Simulation summary

At the PET-OMat-S (machine-learned potential) level, Se1 Te1 V1 in C2/m, monoclinic (remark: doubtful: it relaxed to a cell whose proportions differ from the given one's by over 8%) shows a shear modulus (Hill average) of 8.03 GPa, a Young's modulus (Hill average) of 19.11 GPa, a Poisson's ratio (Hill average) of 0.190, a longitudinal speed of sound in a polycrystal of 1.982 km/s, a transverse speed of sound in a polycrystal of 1.226 km/s and an elastic Debye temperature of 134.7 K.